At the PBEsol level, Si substituting for As in zircon-type ScAsO4 (I41/amd) (16.7% Si) shows a total magnetic moment per cell of 1 μB and a largest local magnetic moment (spin contribution) of 0.153 μB.

At the r²SCAN level, the neutral point defect V_La (next to 1 At and 8 Cl) in La2Cl5At (Pm) (cell size N_atoms = 32) (remark: doubtful) shows a total magnetic moment per cell of 3 μB.

At the r²SCAN level, the point defect Cl_O in uraninite (UO2) (sublattice concentration 1/16) shows a total magnetic moment per cell of 17 μB and a largest local magnetic moment (spin contribution) of 2.122 μB.

According to r²SCAN, the point defect Mg_In in Al2GaInN4 (P-42c) (sublattice concentration 1/4) has a total magnetic moment per cell of 1 μB and a largest local magnetic moment (spin contribution) of 0.175 μB.

At the r2SCAN+D3(BJ) level, the neutral point defect H_i in AgCs2Cl3 (Pnma) (cell size N_atoms = 48) shows a total magnetic moment per cell of 1 μB and a largest local magnetic moment (spin contribution) of 0.250 μB.

At the r²SCAN level, the neutral point defect V_In in Al2InScN4 (Pmm2) (cell size N_atoms = 32) (remark: doubtful: the moment doesn't fit the electron count, so bands are partly filled on this k-mesh) shows a total magnetic moment per cell of 2.623 μB and a largest local magnetic moment (spin contribution) of 0.248 μB.

According to PBEsol, Si substituting for As in SrAsH (P21/m) (1 in 16) (remark: doubtful) has a total magnetic moment per cell of 0.500 μB and a largest local magnetic moment (spin contribution) of 0.031 μB.

According to r²SCAN, the neutral point defect V_O (2-fold site) in Ta2BaO6 (P4/mmm) (cell size N_atoms = 36) (remark: doubtful: the moment doesn't fit the electron count, so bands are partly filled on this k-mesh) has a total magnetic moment per cell of 1.412 μB and a largest local magnetic moment (spin contribution) of 0.110 μB.

According to PBEsol, the neutral point defect V_Mg (next to 10 Mg and 2 Mn) in GaMnMg14 (P-6m2) (cell size N_atoms = 48) (remark: doubtful) has a total magnetic moment per cell of 10.93 μB.

At the LDA level, the point defect Nb_Ag (5-fold site) in Ag6SiSO8 (I41/amd) (sublattice concentration 1/12) (remark: doubtful) shows a total magnetic moment per cell of 0.376 μB and a largest local magnetic moment (spin contribution) of 0.326 μB.

At the r²SCAN level, the point defect H_O (4-fold site) in M-NbGdO4 (x_H = 12.5%) shows a total magnetic moment per cell of 15 μB and a largest local magnetic moment (spin contribution) of 6.930 μB.

At the vdW-DF2 level, Cu substituting for Ca in CaF2 (Fm-3m) (1 in 8) shows a total magnetic moment per cell of 1 μB and a largest local magnetic moment (spin contribution) of 0.724 μB.

According to PBEsol, the neutral point defect V_Zn (site 1 of 6) in Zn6SSe2Te3 (P3m1) (cell size N_atoms = 36) (remark: doubtful) has a total magnetic moment per cell of 0.251 μB and a largest local magnetic moment (spin contribution) of 0.031 μB.

At the r²SCAN level, the point defect As_S (site 4 of 4) in In5RbS8 (C2/m) (sublattice concentration 1/16) shows a total magnetic moment per cell of 1 μB and a largest local magnetic moment (spin contribution) of 0.380 μB.

At the r²SCAN level, Ti substituting for Sc (8-fold site) in Sc3Zn2In (P4/mmm) (1 in 12) (remark: doubtful) shows a total magnetic moment per cell of 0.697 μB.

At the mTASK level, the neutral point defect V_Sb (site 1 of 2) in Al8P5Sb3 (Amm2) (cell size N_atoms = 32) shows a total magnetic moment per cell of 1 μB and a largest local magnetic moment (spin contribution) of 0.124 μB.

At the SCAN+rVV10 level, the neutral point defect V_Sn (next to 4 Si) in Sn3GeSi2 (I-4m2) (cell size N_atoms = 30) (remark: doubtful) shows a total magnetic moment per cell of 0.273 μB and a largest local magnetic moment (spin contribution) of 0.113 μB.

At the PBEsol level, the neutral point defect V_O (site 1 of 2) in Cr2PbK2O8 (R-3m) (cell size N_atoms = 26) shows a total magnetic moment per cell of 2 μB and a largest local magnetic moment (spin contribution) of 1.370 μB.

At the LDA level, the point defect Ge_Ga in Ga2AgLiS4 (I-42m) (sublattice concentration 1/8) (remark: doubtful) shows a total magnetic moment per cell of 0.093 μB and a largest local magnetic moment (spin contribution) of 0.020 μB.

At the PBEsol level, the point defect Ir_Si in β-cristobalite SiO2 (I-42d) (x_Ir = 25%) shows a total magnetic moment per cell of 1 μB and a largest local magnetic moment (spin contribution) of 0.460 μB.

According to r2SCAN+D4, the neutral point defect V_Sb in AgRbCsSb (P21/m) (cell size N_atoms = 32) (remark: doubtful: the moment doesn't fit the electron count, so bands are partly filled on this k-mesh) has a total magnetic moment per cell of 0.750 μB and a largest local magnetic moment (spin contribution) of 0.043 μB.

According to r2SCAN+D3(BJ), the point defect Na_Ti in baddeleyite TiO2 (sublattice concentration 1/8) has a total magnetic moment per cell of 3 μB and a largest local magnetic moment (spin contribution) of 0.677 μB.

At the PBEsol level, the neutral point defect V_Sn (site 1 of 3) in Sn3GeSi6 (Cm) (cell size N_atoms = 30) (remark: doubtful) shows a total magnetic moment per cell of 0.005 μB.

At the r2SCAN+D3(BJ)-ATM level, the neutral point defect V_Cd (site 1 of 6) in ZnCd3S4 (P3m1) (cell size N_atoms = 48) (remark: doubtful: the moment doesn't fit the electron count, so bands are partly filled on this k-mesh) shows a total magnetic moment per cell of 0.705 μB and a largest local magnetic moment (spin contribution) of 0.142 μB.

According to PBEsol, the point defect Sb_Se in a sheet of In2S2Se (x_Sb = 11.1%) (remark: doubtful) has a total magnetic moment per cell of 1 μB.

At the r²SCAN level, the point defect Cl_Se (next to 3 K, 2 Sr and 1 Th) in ThSrK2Se4 (P2/m) (sublattice concentration 1/16) (remark: doubtful: the moment doesn't fit the electron count, so bands are partly filled on this k-mesh) shows a total magnetic moment per cell of 0.833 μB and a largest local magnetic moment (spin contribution) of 0.087 μB.

According to HSEsol, the neutral point defect Bi_Fe in BiFeO4 (I41md) (cell size N_atoms = 36) (remark: doubtful: the cells may be in different spin or electronic states, so their differences needn't come from the stated change) has a total magnetic moment per cell of 16.08 μB and a largest local magnetic moment (spin contribution) of 4.062 μB.

At the LDA level, the point defect Bi_Sn (site 2 of 2) in Sn3Zr2S10 (P-3m1) (sublattice concentration 1/9) (remark: doubtful) shows a total magnetic moment per cell of 0.000 μB and a largest local magnetic moment (spin contribution) of 0.000 μB.

According to AM05, a neutral P vacancy (site 3 of 7) in In4Ga2AlP7 (R3m) (42-atom cell) (remark: doubtful) has a total magnetic moment per cell of 0.455 μB and a largest local magnetic moment (spin contribution) of 0.087 μB.

According to PBEsol, the neutral point defect V_Cd (site 4 of 4) in Zn3HgCd4Se8 (P3m1) (cell size N_atoms = 48) (remark: doubtful) has a total magnetic moment per cell of 0.214 μB and a largest local magnetic moment (spin contribution) of 0.035 μB.

At the M08-HX level, a neutral As vacancy (site 3 of 4) in Ga2AlPAs2 (P3m1) (48-atom cell) (remark: doubtful) shows a total magnetic moment per cell of 0.500 μB and a largest local magnetic moment (spin contribution) of 0.046 μB.

At the PBEsol level, the neutral point defect V_N in CuH3NCl (I213) (cell size N_atoms = 48) shows a total magnetic moment per cell of 1 μB and a largest local magnetic moment (spin contribution) of 0.117 μB.